LiInBiCl (space group No. 187) | RPBE | Fermi velocity averaged over the Fermi surface: 3.226 10⁵ m/s